Calculated properties

compound  space group  case  method  remark  result
amorphous Si3N4 with 4.3 NH2 and 4.3 NH per nm²  -  bis(tert-butylimido)bis(dimethylamido)molybdenum adsorbed, 2.33 nm² cell  r2SCAN+rVV10  one patch of a glass that a learned potential made; the slab has a lower form  minimum Mo(molecule)–H(surface) distance 3.03 Å; net Bader charge of the adsorbed molecule -0.01 e
AlN(10-10), with one OH on each top Al and one H on each top N, after adsorbing 4.3 HCl per nm²  -  0.93 nm² supercell  HSE06//r2SCAN+rVV10  a rebuilt layer, which a real surface needn't reach; the starting surface has a lower form  ΔE_vac vs. the unmodified surface (referenced to the potential deep in the slab) 1.71 eV
fluorinated wurtzite ZnO(0001), with 5.6 bridging F per nm², after adsorbing 1.8 HF per nm²  -  1.08 nm² cell  r2SCAN+rVV10  a rebuilt layer, which a real surface needn't reach; the polar slab has an unscreened field  average Bader charge on added H atoms coordinated to 1 O 0.58 e; ⟨d(H–O)⟩ for added H bonded to 1 O 0.962 Å
gas-phase reaction PH2(CF3) → PH2 + CF3  -  -  CCSD(T)//PBE0-D3(BJ)  -  BDE_298 299.6 kJ/mol
In3AlAs4  P-43m, cubic  Ti_i center, ordered alloy, chemical potentials referenced to the elemental phases  r2SCAN+rVV10 with HSE06 band edges  a lower state may be missing; not checked against measurements  midgap formation energy 0.89 eV; lowest-formation-energy charge state at midgap 2 e
gaseous SeOF4  -  name: tetrafluorooxoselenium  PBE0-D3(BJ)//ωB97X-D3(BJ)  this method's mean absolute error is over its lab check's limit  adiabatic EA 3.81 eV
rock-salt Al0.75Sc0.25N doped with 8.33 at.% In (cation basis)  -  stress-free, Al32Sc12In4N48 SQS supercell, one configuration  HSE06 on r2SCAN+rVV10 geometries  this method missed its lab check  calculated band-gap energy (counting any defect levels) 3.14 eV
H2O on the bare TiN(100) surface  -  intact molecule, surface coverage 0.86 nm^-2  rev-vdW-DF2  -  shortest O(adsorbate)-Ti(surface) bond length 2.31 Å
reaction NH* + O* → OH* + N* on N-terminated ε-TaN(10-11)  -  -  rev-vdW-DF2  a much lower path may exist  N-H separation at the saddle point for the dissociating bond 1.36 Å; H-O bond length in the transition state (forming bond) 1.16 Å; absolute value of the transition-state imaginary frequency, frozen slab 1067 cm⁻¹; net Bader charge on the adsorbate in the activated complex -1.96 e; ΔZPE‡ (forward) -0.13 eV
gaseous GeF3Cl  -  name: chlorotrifluorogermane  binary-encounter-Bethe (BEB) theory on Hartree-Fock orbitals with an ωB97M-V threshold  -  maximum total electron ionization cross section σ_max 7.67 Å²
argon–rubidium neutral-atom pair in isolation  -  lowest-energy state found, classical scattering from the repulsive branch, as a function of c.m. collision energy  scalar-relativistic PBE0  not checked against measurements  σ_MT(E = 100 eV) 4.53 Å²; σ_MT(E = 300 eV) 2.54 Å²; σ_MT(E = 1000 eV) 1.19 Å²; σ_MT(E = 3000 eV) 0.570 Å²
diamond-cubic Ge  Fd-3m, cubic  B_Ge center, at the measured lattice, charge -1, Td symmetry, local vibrational mode: the only one, 3-fold degenerate  DFT (PBEsol)  -  harmonic mode frequency ω (64-site supercell, Brillouin zone sampled at one point) 546 cm⁻¹
clean W(110) surface  -  C atom (bonded to H and 2 C, and to W of the surface) of intact adsorbed acetylacetone (enol), coverage 0.88 × 10¹⁴ cm⁻²  RPBE ΔSCF on r2SCAN+rVV10 geometries  its lab check passed, but had no case like this  binding energy E_b of the carbon 1s level with respect to the Fermi energy after calibration to one experimental line 284.11 eV
monoclinic HfO2  -  Au_i center, most stable configuration of each charge state  hybrid DFT (HSE06)  a doubtful state; not checked against measurements  CTL (+1/-1) referenced to the valence band edge, cell volume changed hydrostatically by -1.5% 3.847 eV; CTL (+1/-1) referenced to the valence band edge, cell volume changed hydrostatically by +1.5% 3.836 eV; Fermi level above E_V at which the stable charge state changes between +1 and -1, with -2% biaxial strain in the (001) plane 3.864 eV; Fermi level above E_V at which the stable charge state changes between +1 and -1, with +2% biaxial strain in the (001) plane 3.860 eV; ε(+1/-1) − E_VBM under [100] uniaxial stress at -1% strain 3.848 eV; ε(+1/-1) − E_VBM under [100] uniaxial stress at +1% strain 3.817 eV
the reaction Ti(CH3CH(CH3)O)2* → Ti(CH3CH(CH3)O)(CH3C(CH3)O)* + H* on Al-terminated γ-TiAl(110)  -  -  harmonic transition-state theory on rev-vdW-DF2  this method missed its lab check on barriers; the barrier may be too low, as DFT didn't follow the whole path  log10 of the forward rate constant in s⁻¹ at 200 °C 4.3; log10 of the forward rate constant in s⁻¹ at 300 °C 5.7; log10 of the forward rate constant in s⁻¹ at 400 °C 6.7; log10 of the reverse rate constant in s⁻¹ at 300 °C, per site at unit coverages 7.4
Si-N cleavage reaction in silicon nitride wet etching by aqueous OH⁻ (model cluster Si(OH)3-NH2)  -  1 further explicit water, etchant at 1 mol/L, associative path  ωB97M-V/SMD//B3LYP-D4  this method missed its lab check; with so few waters the separated reactants lie too high, so the etchant seems too reactive  electronic energy ΔE of the third reaction intermediate (adduct) measured from the separated reactants -73.4 kJ/mol; relative electronic energy of TS4 (Si–N bond breaking, separated reactants set to zero) -68.1 kJ/mol; E_el(product complex) − E_el(separated reactants) -118.9 kJ/mol
bare Ru(0001)  -  reaction MoCl5 → MoCl5* (between the inhibitors) at a full inhibitor layer of butanethiol (bound by BuSH → C4H9S* + ½ H2; 5.7 per nm²), less one molecule per cell,, 1.57 nm² cell  r2SCAN+rVV10  not checked against measurements; the inhibitors move aside, over an unknown barrier  final-state energy with products adsorbed, relative to reactants at infinite separation -3.54 eV
an isolated pair of neutral Zn and Mo atoms  -  lowest electronic state found, spin-unrestricted  scalar-relativistic ωB97M-V  unlike r2SCAN's  difference between the numbers of majority- and minority-spin electrons at 1.5 Å 2; difference between the numbers of majority- and minority-spin electrons at 1.8 Å 4
amorphous In-Ga-Zn-O (In:Ga:Zn = 4:2:3)  -  In atom (bonded to 6 O; to 5 O without the defect; 2.57 Å from the defect) at interstitial H (charge +1; as a hydroxyl; nearest metals Zn at 2.3 Å, In at 2.6 Å, In at 2.6 Å, Zn at 2.6 Å and In at 3.0 Å)  LAK on r2SCAN geometries  such values missed their lab check, which had only other elements; a learned potential made the glass; the structure isn't a minimum in HSE06; includes a lasting rearrangement of the glass  ¹¹⁵In nuclear quadrupole coupling constant (C_Q) 315 MHz
the gas-phase dissociative electron attachment e⁻ + MoF6 → MoF5⁻ + F  -  -  ωB97M-V//ωB97X-D3(BJ)  not checked against measurements  thermochemical onset at 0 K 0.19 eV
cleavage of the Si–Br bond in the SiH2(SiH3)–Br cluster model of halogen-etched silicon by HF2⁻ in aqueous solution  -  3 additional explicit water molecules, 1 M etchant, associative mechanism  ωB97M-V/SMD//B3LYP-D4  this method missed its lab check  electronic complexation energy (reactant complex minus separated reactants) -19.3 kJ/mol; electronic energy change on forming the intermediate adduct from the isolated reactants -87.9 kJ/mol; electronic energy of the second transition state relative to the separated reactants (Si-O forms and Si-Br breaks) -67.5 kJ/mol; E_el(product complex) − E_el(separated reactants) -98.9 kJ/mol
IrH2 + Cl channel of gas-phase IrH2Cl dissociation  -  -  r2SCAN-D4//ωB97X-D3(BJ)  not checked against measurements  BDE(0 K) 3.54 eV
the gas-phase reaction CH3C(CH3)C(CH3)CH3 → dmbd + H2  -  dmbd: 2,3-dimethylbutadiene  rev-vdW-DF2//PBE0-D3(BJ)  not checked against measurements  reaction enthalpy at 298 K 102.1 kJ/mol
low-density SiO2 glass  -  reaction Si-O + HF → Si-F + H-O of one molecule with one Si-O bond, transition state for attack on a representative 1.61 Å Si–O bond, attacked Si coordinated by 4 O, leaving O by 2 Si at 146° to that bond  r2SCAN+rVV10  the glass is a bond-switching model; the attacked bond doesn't fully break  imaginary wavenumber ν̃‡ with the spectator glass atoms fixed 433 cm⁻¹; distance between the attacked Si and the leaving O 1.75 Å; distance from the molecule-derived F to the attacked Si site 1.91 Å; distance between the F of the molecule and the transferred H 1.25 Å; distance between the leaving O and the transferred H 1.13 Å